DFT results

SevenNet-l3i5 (machine-learned potential) predicts that Bi1 Ir1 O6 Pb2 (No. 148) has an E_f of -0.96 eV/atom.
MS0 gives lanthanum copper oxyselenide (No. 129) an E_f of -2.14 eV/atom.
rev-vdW-DF2 predicts that Pb3 S2 Se2 Sn1 (No. 65) has an E_f of -0.62 eV/atom.
HSE06+D3(BJ) predicts that ordered Hf0.5Ti0.5Te3 (No. 6) has an E_f of -0.69 eV/atom.
MACE-MPA-0 (machine-learned potential) gives Nb3Rh (Fm-3m) an E_f of -0.20 eV/atom.
rVV10 gives Na2 O8 Pb1 Se2 (No. 166) (remark: doubtful: it includes the strain energy of another functional's geometry) an E_f of -1.22 eV/atom.
MACE-MPA-0+D3(BJ) (machine-learned potential) predicts that Cs2P2S5O (Imm2) has an E_f of -1.06 eV/atom.
PET-OMat-S (machine-learned potential) gives Ca1 Ir2 Y1 (No. 123) an E_f of -0.47 eV/atom.
DFT-r2SCAN predicts that Cs2 Pd2 Pt1 Se4 (No. 69) has an E_f of -0.87 eV/atom.
rVV10 gives Bi1 Br1 Ca4 S1 Te1 (No. 119) an E_f of -1.66 eV/atom.
vdW-DF-cx gives CsLi2Cl2I (P21/m) an E_f of -1.99 eV/atom.
DFT-r2SCAN predicts that Al3 Co2 Rh1 (No. 123) has an E_f of -0.75 eV/atom.
SevenNet-l3i5 (machine-learned potential) gives ScNi6P4 (P-6m2) an E_f of -0.74 eV/atom.
r2SCAN+SOC gives Au1 Cu2 Ir6 Ta3 (No. 71) (remark: doubtful: it includes the strain energy of another functional's geometry) an E_f of -0.45 eV/atom.
DFT-PBEsol gives Ga1 Ni4 Sc1 (No. 65) an E_f of -0.47 eV/atom.
optB88-vdW gives Cr3 N1 Pt1 (No. 221) (remark: not the ground state; doubtful) an E_f of -0.40 eV/atom.
PBEsol+D3(BJ) gives Cl2 F2 In1 Rb1 (No. 123) an E_f of -2.13 eV/atom.
DFT-r2SCAN predicts that Al1 Se1 Zr1 (No. 129) has an E_f of -0.98 eV/atom.
MACE-MPA-0 (machine-learned potential) gives Cu2 Ni3 Sn2 (No. 166) an E_f of -0.06 eV/atom.
DFT (LDA) predicts that B1 Ga1 P2 (No. 115) has an E_f of -0.23 eV/atom.
SevenNet-0 (machine-learned potential) predicts that Cu1 Nb1 Ta1 W1 (No. 99) has an E_f of 0.04 eV/atom.
DFT-PBEsol gives Ag2HgGeSSe3 (Cm) an E_f of -0.19 eV/atom.
DFT-HSE06 gives Al1 Ga1 In2 Se4 (No. 5) (remark: doubtful: it includes the strain energy of another functional's geometry) an E_f of -0.67 eV/atom.
r2SCAN-L gives Ge1 N2 Nb4 P1 (No. 187) an E_f of -0.85 eV/atom.
RPA@r2SCAN predicts that C4 Cr2 Si1 Ti1 (No. 156) has an E_f of 0.22 eV/atom.
DFT-HSE06 gives N4 Ta1 V3 (No. 35) (remark: doubtful: it includes the strain energy of another functional's geometry) an E_f of -1.28 eV/atom.
AM05 gives Ni3GaSi2 (P6/mmm) an E_f of -0.55 eV/atom.
WC gives Zr4TiGa (P4/mmm) (remark: doubtful: it includes the strain energy of another functional's geometry) an E_f of -0.15 eV/atom.
DFT-HSE06 predicts that MgLaZnIn (F-43m) has an E_f of -0.40 eV/atom.
PET-OMAD-S (machine-learned potential) predicts that Ga1 Rh1 Ti1 Zn1 (No. 119) has an E_f of -0.54 eV/atom.
RPA@PBEsol predicts that Al1 Cr2 Mo1 (No. 225) (remark: doubtful: it includes the strain energy of another functional's geometry) has an E_f of -0.05 eV/atom.
DFT-HSE06 gives Ta2HfW3 (Cmmm) an E_f of 0.08 eV/atom.